DFT (r2SCAN) run on Ca2Pt3GaAl4 intermetallic [P-4m2, #115] finished: Pt–Al nearest-neighbor distance = 2.49 Å, Ga–Al nearest-neighbor distance = 2.56 Å, Ca–Al nearest-neighbor distance = 3.20 Å
r²SCAN+U run on Cs2U(BO3)2 [R-3m, #166] finished: B–O nearest-neighbor distance = 1.38 Å, U–O nearest-neighbor distance = 2.27 Å, Cs–O nearest-neighbor distance = 3.06 Å
r²SCAN+U+rVV10 run on NaCrGe2Cl8 [P-1] finished: Ge–Cl nearest-neighbor distance = 2.29 Å, Cr–Cl nearest-neighbor distance = 2.33 Å, Na–Cl nearest-neighbor distance = 2.69 Å
r²SCAN+U run on Li4Ni2(HPO4)3(PO4) [P1, #1] finished: H–O nearest-neighbor distance = 0.97 Å, P–O nearest-neighbor distance = 1.51 Å, Li–O nearest-neighbor distance = 1.91 Å, Ni–O nearest-neighbor distance = 1.95 Å
DFT (r2SCAN) run on Hf [R-3m, #166] finished: shortest Hf–Hf distance = 3.14 Å
DFT (r2SCAN) run on Pt2Cu3Au intermetallic [P4/mmm, #123] finished: Pt–Cu nearest-neighbor distance = 2.62 Å, Cu–Au nearest-neighbor distance = 2.70 Å
DFT (r2SCAN) run on Sr2ScPt4Ge3 [P-4m2] finished: Pt–Ge nearest-neighbor distance = 2.50 Å, Sc–Pt nearest-neighbor distance = 2.67 Å, Sr–Ge nearest-neighbor distance = 3.31 Å
DFT (r2SCAN) run on La5Ag4Ga intermetallic [P4/mmm, #123] finished: La–Ga nearest-neighbor distance = 3.26 Å, La–Ag nearest-neighbor distance = 3.28 Å